Computed values

## triclinic Au6ZnCu2 (No. 2)
PBEsol results
calculated band gap: 0.00 eV

## orthorhombic TiMoGe4 (No. 22)
TM results
formation energy: -0.43 eV per atom